DFT results

At the rev-vdW-DF2 level, I-substituted Ru(0001) (one host atom replaced in the top layer) (off-site relaxation of I) shows a height of I relative to the top atomic plane of the clean surface of 1.29 angstrom, an I off-centering distance of 1.29 angstrom, a distance from the iodine atom to its nearest ruthenium neighbor of 3.03 angstrom, a Bader net atomic charge Q(I) of -0.18 e and a Δr_max (host atoms) of 0.07 angstrom.

According to rev-vdW-DF2, I substituting for one Ir atom at a depth of 2.3 Å in Al/Ir-terminated IrAl(110) has a height of I relative to the top atomic plane of the clean surface of -1.74 angstrom, an I off-centering distance of 0.60 angstrom, a distance from the iodine atom to its nearest iridium neighbor of 2.67 angstrom, a distance from the iodine atom to its nearest aluminum neighbor of 2.80 angstrom, a Bader net atomic charge Q(I) of -0.35 e and a Δr_max (host atoms) of 0.64 angstrom.

At the rev-vdW-DF2 level, W(100) with one W atom 4.6 Å below the surface replaced by I shows a height of I relative to the top atomic plane of the clean surface of -4.59 angstrom, an I off-centering distance of 0.05 angstrom, a distance from the iodine atom to its nearest tungsten neighbor of 2.76 angstrom, a Bader net atomic charge Q(I) of -0.42 e and a Δr_max (host atoms) of 0.09 angstrom.

According to rev-vdW-DF2, a single I-for-Ti substitution 4.2 Å under the Al-terminated (110) face of γ-phase TiAl ((hkl) based on the 4-atom cell) has a height of I relative to the top atomic plane of the clean surface of -4.12 angstrom, an I off-centering distance of 0.04 angstrom, a distance from the iodine atom to its nearest titanium neighbor of 2.69 angstrom, a distance from the iodine atom to its nearest aluminum neighbor of 2.96 angstrom, a Bader net atomic charge Q(I) of -1.13 e and a Δr_max (host atoms) of 0.19 angstrom.

According to rev-vdW-DF2, I substituting for one Si atom at a depth of 4.2 Å in Si-terminated RhSi(011) (MnP structure) (indices refer to a cell with b < a < c) (remark: a whole plane shifted sideways, so it may depend on the slab's size) has a height of I relative to the top atomic plane of the clean surface of -4.15 angstrom, an I off-centering distance of 0.36 angstrom, a distance from the iodine atom to its nearest rhodium neighbor of 2.57 angstrom, a distance from the iodine atom to its nearest silicon neighbor of 2.95 angstrom, a Bader net atomic charge Q(I) of 0.23 e and a Δr_max (host atoms) of 0.55 angstrom.